Computed values

formula, space group, functional, result
K3GdB2O6, No. 58, DFT-r2SCAN, shortest B–O bond length 1.38 Å; shortest Gd–O bond length 2.29 Å; shortest K–O bond length 2.73 Å
Pd4NiV5, No. 123, DFT-r2SCAN, shortest V–Ni bond length 2.55 Å; Pd–Pd nearest-neighbor distance 2.69 Å; V–V nearest-neighbor distance 2.69 Å
UMnKS3, No. 63, DFT-r2SCAN, shortest Mn–S bond length 2.35 Å; shortest U–S bond length 2.78 Å; shortest K–S bond length 3.25 Å
Zn5Ni2La, No. 71, DFT-r2SCAN, shortest Ni–Zn bond length 2.37 Å; shortest La–Ni bond length 3.01 Å
Cr3B7O13Cl, F-43c, r2SCAN+U, shortest B–O bond length 1.43 Å; shortest Cr–O bond length 2.06 Å; shortest Cr–Cl bond length 3.03 Å
AuBiBaSe3, No. 11, r2SCAN+rVV10, shortest Au–Se bond length 2.72 Å; shortest Bi–Se bond length 2.89 Å; shortest Ba–Se bond length 3.29 Å
C14H12ClIN2O3, P-1, r2SCAN+rVV10, shortest C–Cl bond length 1.73 Å; shortest C–I bond length 2.09 Å
Hf4C2SbS, No. 187, DFT-r2SCAN, shortest Hf–C bond length 2.29 Å; shortest Hf–S bond length 2.66 Å; shortest Hf–Sb bond length 2.97 Å
NiZrSc4, No. 123, DFT-r2SCAN, shortest Sc–Ni bond length 2.71 Å; Sc–Sc nearest-neighbor distance 3.05 Å; Zr–Zr nearest-neighbor distance 3.17 Å
Rb4MgPu3O12, Im-3m, DFT-r2SCAN, shortest Pu–O bond length 1.95 Å; shortest Mg–O bond length 2.28 Å; shortest Rb–O bond length 3.00 Å
UK2GeS4, No. 10, r2SCAN+rVV10, shortest U–S bond length 2.66 Å; shortest Ge–S bond length 2.74 Å; shortest K–S bond length 3.14 Å
Na4P2Se6, C2/m, r2SCAN+rVV10, shortest P–Se bond length 2.18 Å; shortest Na–Se bond length 2.95 Å
Ga4NiCo3, No. 123, DFT-r2SCAN, shortest Co–Ga bond length 2.46 Å; shortest Ni–Ga bond length 2.49 Å
ZnK2Cl2F2, No. 139, DFT-r2SCAN, shortest Zn–F bond length 2.14 Å; shortest Zn–Cl bond length 2.37 Å; shortest K–F bond length 2.83 Å
CsCaPuBr6, P-31c, r2SCAN+rVV10, shortest Pu–Br bond length 2.88 Å; shortest Ca–Br bond length 2.89 Å; shortest Cs–Br bond length 3.55 Å
BaFeSi, Cmcm, r2SCAN+rVV10, shortest Fe–Si bond length 2.32 Å; shortest Ba–Fe bond length 3.37 Å
Al3NaRb2F12, No. 166, DFT-r2SCAN, shortest Al–F bond length 1.76 Å; shortest Na–F bond length 2.29 Å; shortest Rb–F bond length 2.85 Å
Au2Cu3Y, No. 191, DFT-r2SCAN, Cu–Cu nearest-neighbor distance 2.59 Å; shortest Cu–Au bond length 2.63 Å; shortest Y–Au bond length 3.00 Å
NbTlOCl4, No. 61, r2SCAN+rVV10, shortest Nb–O bond length 1.76 Å; shortest Nb–Cl bond length 2.38 Å; shortest Tl–Cl bond length 3.18 Å
Sn9Ag2Ba3, No. 71, DFT-r2SCAN, Sn–Sn nearest-neighbor distance 2.93 Å; shortest Ag–Sn bond length 2.95 Å; shortest Ba–Sn bond length 3.47 Å
Ti6CrCo5, Cmmm, DFT-r2SCAN, shortest Ti–Cr bond length 2.56 Å; shortest Ti–Co bond length 2.57 Å
ZrMn3Pt12, P4/mmm, DFT-r2SCAN, shortest Mn–Pt bond length 2.75 Å; Pt–Pt nearest-neighbor distance 2.76 Å; shortest Zr–Pt bond length 2.79 Å
TlVO2F2, P21/m, DFT-r2SCAN, shortest V–O bond length 1.59 Å; shortest V–F bond length 1.86 Å; shortest Tl–F bond length 2.65 Å
BiCdSb, No. 12, r2SCAN+rVV10, shortest Cd–Sb bond length 2.97 Å; shortest Cd–Bi bond length 3.12 Å